{"formula": "YFe3", "sg": "#166", "xc": "HSEsol", "formation energy from the elements [eV atom⁻¹]": 0.06}
{"formula": "Zr2InC MAX phase", "xc": "HSE06", "formation energy from the elements [eV atom⁻¹]": -0.85}
{"formula": "AlB2-type HfB2", "sg": "#191", "xc": "MACE-MPA-0 (a learned potential that was trained on PBE), at its own relaxed structure and not DFT's", "formation energy from the elements [eV atom⁻¹]": -1.03, "observed": "formation enthalpy -80 kcal/mol (298 K)"}
{"formula": "Li3Al2", "sg": "#166", "xc": "PBEsol", "formation energy from the elements [eV atom⁻¹]": -0.18}